DFT results

- Fm-3m Ag(111) on R-3 CaSnO3(0001): r²SCAN+rVV10 shortest distance across 2.85 Å, interface dipole 2.52 eV
- Cmcm CrB(010)/F-43m BP(100) interface: r²SCAN+rVV10 with HSE06 band edges (remark: this method failed a lab check: a barrier's change between two metals on one substrate) electron barrier 0.954 eV, hole barrier 0.996 eV